Simulation summary

formula & symmetry & system & functional & remark & substitution energy [eV] \\
\hline
Ba3SiO5 & P-43m & Bi substituting for Si, 1 in 4 & AM05 & doubtful: it includes the strain energy of another functional's geometry & 7.72 \\
La2Pd2Pb & P4/mbm & Al substituting for Pb, 1 in 6 & rev-vdW-DF2 & doubtful: it includes the strain energy of another functional's geometry & 0.24 \\
TiSrBaSe4 & P2_1/m & substitutional Zr impurity at the Ti site (Zr_Ti), 1-in-4 replacement & r2SCAN+D3(BJ) & - & -0.20 \\
CuPtBa2Sb2 & P-6m2 & substitutional Sn impurity at the Sb site (Sn_Sb) (next to 3 Pt), 1-in-8 replacement & MS-PBEl & doubtful: it includes the strain energy of another functional's geometry & 0.78 \\
hexagonal Sb2Te & P-3m1 & Mn substituting for Sb (site 3 of 3), 1 in 24 & rVV10 & - & 1.64 \\
Na2CsH3 & Immm & substitutional Pb impurity at the Na site (Pb_Na), 1-in-18 replacement & mBEEF & doubtful: it includes the strain energy of another functional's geometry & 2.57 \\
germanium disulfide & Fdd2 & substitutional Co impurity at the Ge site (Co_Ge) (site 1 of 2), 1-in-12 replacement & r2SCAN+rVV10 & doubtful: it includes the strain energy of another functional's geometry & 1.59 \\
ZnCu3 & I4/mmm & substitutional Li impurity at the Zn site (Li_Zn), 1-in-9 replacement & r2SCAN+D3(BJ)-ATM & - & 0.22 \\
AcCN2F & P2_1/m & substitutional Ge impurity at the C site (Ge_C), 1-in-6 replacement & MACE-MPA-0 (machine-learned potential) & - & 3.09 \\
W3Si5C8 & Cm & substitutional Al impurity at the Si site (Al_Si) (site 5 of 5), 1-in-10 replacement & HSE06 & - & 0.17 \\
Ag8As & I4/mmm & substitutional Li impurity at the Ag site (Li_Ag) (next to 11 Ag and 1 As), 1-in-24 replacement & HSE06 & doubtful: it includes the strain energy of another functional's geometry & -0.64 \\
zircon-type ScVO4 & I41/amd & Zn substituting for V, 1 in 6 & PBEsol & - & 10.31 \\
W2B & I4/mcm & Ir substituting for W, 1 in 16 & MACE-MPA-0 (machine-learned potential) & - & 0.18 \\
SnSeTe & - & substitutional In impurity at the Sn site (In_Sn) in a sheet, 1-in-8 replacement & SevenNet-l3i5 (machine-learned potential) & doubtful: it includes the strain energy of another functional's geometry & -0.27 \\
BaMgCu2 & R-3m & Ag substituting for Mg, 1 in 8 & r2SCAN & - & -0.10 \\
Ta5HfN6 & P-3m1 & substitutional P impurity at the N site (P_N) (site 3 of 3), 1-in-24 replacement & PET-MAD-S 1.6 (machine-learned potential) & - & 2.22 \\
SbBO3 & - & substitutional P impurity at the Sb site (P_Sb) in a sheet, 1-in-6 replacement & SevenNet-l3i5 (machine-learned potential) & - & -0.28 \\
BaP2O4H4 & Ccce & substitutional N impurity at the O site (N_O), 1-in-16 replacement & r2SCAN+D4 & doubtful: it includes the strain energy of another functional's geometry & 5.29 \\
Hg4Cd2Se3Te3 & Cm & substitutional In impurity at the Hg site (In_Hg) (next to 2 Se and 2 Te), 1-in-12 replacement & SevenNet-0 (machine-learned potential) & - & -0.68 \\
BiLa4As2Se & P2/m & substitutional Sb impurity at the Bi site (Sb_Bi), 1-in-4 replacement & HSE06 & doubtful: it includes the strain energy of another functional's geometry & -0.54 \\
NbHf2VC4 & P-1 & substitutional Cl impurity at the C site (Cl_C) (next to 3 Hf, 1 Nb and 2 V), 1-in-16 replacement & HSE06 & doubtful: it includes the strain energy of another functional's geometry & 0.07 \\
ZnY6Te3S2 & C2/m & substitutional I impurity at the Te site (I_Te) (site 1 of 2), 1-in-9 replacement & r2SCAN & - & 1.02 \\
InAt3 & C2/m & substitutional Mg impurity at the In site (Mg_In), 1-in-8 replacement & rVV10 & - & -0.81 \\
TiCu2Al & Fm-3m & Re substituting for Ti, 1 in 8 & OFR2 & doubtful: it includes the strain energy of another functional's geometry & 2.65 \\